Computed values

amorphous InGaZnO4 of low density (5.24 g/cm³), Ga atom (bonded to 4 O; 2.99 Å from the defect) at interstitial H (charge -1; as a hydroxyl; nearest metals Zn at 2.5 Å, In at 2.7 Å, Zn at 2.7 Å, Ga at 3.0 Å and Zn at 3.2 Å)
functional: HSE06 on r2SCAN geometries
remark: such values missed their lab check; a learned potential made the glass; metals trap two of the electrons, and in HSE06 such forms are almost never as stable as charge +1; includes a lasting rearrangement of the glass
⁷¹Ga C_Q: 26.5 MHz